Ta2NbP3 (P-3m1) by PET-OMat-S (machine-learned potential) → incompressibility 176 GPa
V2S3Se (P-6m2), +1.5% biaxial strain in the (0001) plane by DFT (LDA) → net magnetization 0.2 μB/atom
Nb3S7SeW (P3m1) by PBE+D3(BJ) → theoretical density 5.673 g/cm³, mean nearest-neighbor separation 2.460 Å, unit cell dimension a 3.276 Å, c-axis length 24.13 Å, average Nb-site bond length (6 nearest neighbors) 2.478 Å
Ti6AlBSb (P-6) by PET-OMat-S (machine-learned potential) → formation energy from the elements -0.4 eV/atom